Computed values

HSE06 predicts that Gd3CdAlS7 (P63, No. 173) (temperature: 300) has a relative weight of the four-phonon channel in the scattering of phonons that carry heat, from HSE06-based Boltzmann transport at 300 K of 5.8 % and a phonon mean free path at which the normalized cumulative κ_L reaches 0.5 (BTE with HSE06, T = 300 K) of 36.1 nm. HSE06 predicts that Mg5SeS4 (I4/m) has a calculated smallest direct gap of 3.84 eV. r2SCAN predicts that La2CoMnO6 (C2/m, No. 12) has a crystal density of 6.94 g/cm³, a decomposition energy (negative if stable) of -22 meV per atom and a cohesive energy E_c of 6.11 eV per atom. r2SCAN predicts that Sr2Fe3O3Se2 (Pbam, No. 55) has a volume per atom of 16 Å³ per atom. r2SCAN predicts that Zr4TlC2 (Cmcm, No. 63) has a rigidity modulus of 90.9 GPa and a Young's modulus E of 228 GPa. r2SCAN predicts that the (100) surface of LaTaN3 (C2/m) has a γ_surf of 1.0 J/m². PBEsol predicts that Sr2Ca2Sb2O (I4/mmm, No. 139) (temperature: 300) has a PBEsol phonon thermal conductivity in the c direction at 300 K from the Boltzmann transport equation of 1.55 W m⁻¹ K⁻¹. PBE0 predicts that MgV2O5 (Cmcm, No. 63) has a calculated smallest direct gap of 4.68 eV, a crystal density of 3.40 g/cm³ and a decomposition energy (negative if stable) of -7 meV per atom. r²SCAN+D4 gives Nb2PtTe6 (C2/m, No. 12) a rigidity modulus of 21 GPa and a Young's modulus E of 53 GPa. Boltzmann equation in PET-MAD, on a structure that the potential relaxed and DFT didn't, with Ra's mass set to 137.3 predicts that RaSrMgP2 (Cmc21, No. 36) (temperature: 300, mass of: Ra, mass: 137.3) has a proportion of lattice thermal conductivity due to intermode tunnelling at 300 K (Boltzmann transport, ML interatomic potential, modified mass for one element) of 5.51 %, a Γ_4ph/Γ_total of heat-carrying modes (300 K, MLIP-based BTE, modified mass for one element) of 12.4 %, a mean free path above which phonons carry half of the heat at 300 K (Boltzmann transport equation, machine-learned potential, altered mass for one element) of 25.1 nm, an a-axis lattice thermal conductivity at 300 K (BTE, machine-learned potential, atomic mass of one element modified) of 2.72 W m⁻¹ K⁻¹, a MLIP-based phonon thermal conductivity in the b direction at 300 K from Boltzmann transport theory with one element's mass artificially altered of 1.54 W m⁻¹ K⁻¹ and a c-axis lattice thermal conductivity κ_l at T = 300 K from Boltzmann transport with a machine-learning force field (MLFF) and a modified mass for one atomic species of 1.53 W m⁻¹ K⁻¹. r²SCAN+rVV10 predicts that rock-salt ScBi (Fm-3m, No. 225) has a ΔE_f of -0.9 eV per atom. Meep, on r²SCAN+U with the gap of HSE06 predicts that Li2NiTiO4 (P2/m, No. 10) has a WGP extinction ratio at 365 nm of 0.2 dB and a transmission of the wire grid at 365 nm of 96 %. r2SCAN predicts that Ti5In2Sb (I4/mcm, No. 140) has a ΔE_f of -0.3 eV per atom. HSE06 predicts that PbS2 (R-3m, No. 166) has a calculated smallest direct gap of 0.94 eV. HSE06 predicts that Al(IO3)3 (P63, No. 173) has a calculated smallest direct gap of 5.04 eV and a calculated E_g^SOC of 4.85 eV. an optimally tuned hybrid with spin-orbit coupling predicts that Zr3SnO8 (P-43m) has a calculated electronic band gap of 6.2 eV. r2SCAN gives Sr4Rh (Cmce, No. 64) a plasma frequency anisotropy ω_p,mid/ω_p,max along the principal axes of 0.96, a solar absorptance of a flat surface of 41 %, a visible light transmission (VLT) at 10 nm film thickness of 50 %, a Q_LSP (−ε′/ε″) at 633 nm of 0.63, an optical reflectance for 633 nm light of 55 % and a reflectance contrast between polarisations at 633 nm of 4 points. HSE06 predicts that ordered MgSe0.5S0.5 (P-4m2, No. 115) has a calculated electronic band gap of 3.8 eV. r²SCAN+U gives double perovskite Pr2NiMnO6 a lowest optical phonon frequency at Γ of 85 cm^-1. r²SCAN+D4 gives GeTe2 (P-3m1, No. 164) a current spin polarisation (positive for majority spin) of 0.00 %, an rms group velocity of electrons at the Fermi energy of 11.66 10⁵ m/s, an intraband plasma frequency for a-axis polarisation of 7.66 eV, a plasma frequency along the b axis of 7.66 eV, an unscreened plasma frequency along c of 8.90 eV and a minimum plasma energy ħω_p over all directions of 7.66 eV. r²SCAN+U gives NiC2O4 (P21/c) a largest site-resolved magnetic moment of 1.70 Bohr magnetons, a volume magnetization μ_0M of 0.00 T and a min(E_non-FM) − E_FM of -18 meV per magnetic atom. Boltzmann equation in r²SCAN predicts that Mg2ZnTe3 (Cc, No. 9) has a lattice thermal conductivity anisotropy ratio κ_max/κ_min at 300 K (BTE, r2SCAN) of 1.12, a smallest principal value of the lattice thermal conductivity tensor at 300 K calculated with the r²SCAN functional of 10.23 W m⁻¹ K⁻¹, a mean fractional phonon linewidth at T = 300 K from r²SCAN Boltzmann transport calculations of 0.88 % and a mean κ_lat at T = 300 K obtained by solving the phonon Boltzmann equation with r2SCAN force constants of 10.72 W m⁻¹ K⁻¹. Eliashberg theory (on r²SCAN's linear response, with PBEsol's spin-orbit correction) predicts that Sr2Ta5O9 (P4/mmm, No. 123) has a Sommerfeld constant from r2SCAN with any spin-orbit coupling correction included of 6.16 mJ/(mol K²), a superconducting transition temperature from anisotropic Eliashberg theory in r2SCAN, including any correction for spin-orbit coupling of 1.2 K, an EPC constant λ of 0.23, a superconducting transition temperature from isotropic Eliashberg theory of 0.0 K, a λ⟨ω²⟩ (r2SCAN, with any SOC correction) of 387 meV² and an α²F-weighted log-average phonon energy from r2SCAN, including any correction for SOC of 29.3 meV. r2SCAN predicts that the (10-1) facet of Fe8Al2Ge (C2/m, No. 12) has a γ_surf of 2.0 J/m². HSE06 with spin-orbit coupling where it matters, at 300 K predicts that TlZnGaO4 (R3m, No. 160) has an electron density-of-states effective mass (HSE06) of 0.22 mₑ. r²SCAN+rVV10 gives Cu2ZnGeTe4 (I-42m) a Q_LSP (−ε′/ε″) at 250 nm of 0.00. HSE06 gives chalcopyrite MgGeAs2 (temperature: 600) a largest eigenvalue of the κ_l tensor at 600 K (HSE06 + BTE) of 7.69 W m⁻¹ K⁻¹, an average lattice thermal conductivity without isotope scattering at 600 K from the Boltzmann transport equation using HSE06 of 7.13 W m⁻¹ K⁻¹, a relative weight of the four-phonon channel in the scattering of phonons that carry heat, from HSE06-based Boltzmann transport at 600 K of 17.9 %, a phonon mean free path at which the normalized cumulative κ_L reaches 0.5 (BTE with HSE06, T = 600 K) of 76.9 nm, a 600 K lattice thermal conductivity (LTC) along a from the Peierls–Boltzmann equation using HSE06 of 6.75 W m⁻¹ K⁻¹ and a κ_L along b at 600 K (BTE, HSE06) of 6.75 W m⁻¹ K⁻¹. r2SCAN gives L10 TiGa a crystal density of 6.33 g/cm³, a decomposition energy (negative if stable) of -18 meV per atom, a cohesive energy E_c of 4.29 eV per atom and a density of states at the Fermi energy of 0.61 per eV per atom. r²SCAN+rVV10 gives ordered MgTe0.75Se0.25 (Pmm2, No. 25) a crystal density of 3.70 g/cm³, a decomposition energy (negative if stable) of 18 meV per atom and a cohesive energy E_c of 3.31 eV per atom. r2SCAN gives SrZnGe (P-6m2, No. 187) an rms group velocity of electrons at the Fermi energy of 4.44 10⁵ m/s, an intraband plasma frequency for a-axis polarisation of 3.05 eV, a plasma frequency along the b axis of 3.05 eV and an unscreened plasma frequency along c of 1.85 eV. Boltzmann equation in the hybrid HSE06 predicts that MnVO4 (Cmcm) (temperature: 300) has a mean phonon Γ/ω (HSE06, 300 K) of 1.9 % and a relative weight of the Wigner coherence term in κ_lat at 300 K (BTE with the HSE06 hybrid functional) of 3.85 %. r2SCAN predicts that spinel MgRh2O4 has a crystal density of 6.26 g/cm³, a decomposition energy (negative if stable) of -7 meV per atom and a cohesive energy E_c of 4.91 eV per atom.